Simulation summary

Fe3Al (Fm-3m); HSE06; wavenumber of the lowest-lying optical phonon at the Brillouin zone centre (negative if imaginary): 175.1 cm⁻¹
Li2Ba2ZrS5 (C2/m), -0.5% biaxial strain in the (001) plane; r2SCAN; wavenumber of the lowest-lying optical phonon at the Brillouin zone centre (negative if imaginary): 43.48 cm⁻¹; average electronic part of the relative permittivity: 5.366; n_avg (long-wavelength limit, mean over directions): 2.317
TaF₂Cl₂ (P2/c), pressure: 4.5 GPa; rVV10; wavenumber of the lowest-lying optical phonon at the Brillouin zone centre (negative if imaginary): 71.53 cm⁻¹
PGaO₂S (P4mm); SevenNet-l3i5+D3(BJ) (machine-learned potential); wavenumber of the lowest-lying optical phonon at the Brillouin zone centre (negative if imaginary): -346.5 cm⁻¹
Co₅Pt (Cmmm); PBEsol; wavenumber of the lowest-lying optical phonon at the Brillouin zone centre (negative if imaginary): 126.7 cm⁻¹
CuGa₃P₂Te₂ (P-4m2); PBEsol; wavenumber of the lowest-lying optical phonon at the Brillouin zone centre (negative if imaginary): 45.75 cm⁻¹
Cd₂Hg₂SeTe₃ (R3m); Stillinger-Weber (force field); wavenumber of the lowest-lying optical phonon at the Brillouin zone centre (negative if imaginary): 30.03 cm⁻¹
Ta2AlCo5 (C222), +2.4% uniaxial strain along [100]; r2SCAN; wavenumber of the lowest-lying optical phonon at the Brillouin zone centre (negative if imaginary): 93.41 cm⁻¹
L10 FePt (P4/mmm), at 3 GPa; LDA; wavenumber of the lowest-lying optical phonon at the Brillouin zone centre (negative if imaginary): 174.8 cm⁻¹
TaAu₅ (C2/m); PET-OMAD-S (machine-learned potential); wavenumber of the lowest-lying optical phonon at the Brillouin zone centre (negative if imaginary): 41.67 cm⁻¹
MgYSn₂ (P4/mmm); PBEsol; wavenumber of the lowest-lying optical phonon at the Brillouin zone centre (negative if imaginary): 85.81 cm⁻¹; e-ph resistivity at 300 K (I ∥ ab): 14.76 μΩ·cm; phonon-induced electrical resistivity in the c direction at 300 K: 22.30 μΩ·cm; EPC constant λ: 0.579; electronic mean free path ℓ at 300 K: 7.081 nm
InAl₃N₃As (R3m), (0001) in-plane biaxial strain of +0.75%; r2SCAN; wavenumber of the lowest-lying optical phonon at the Brillouin zone centre (negative if imaginary): 82.02 cm⁻¹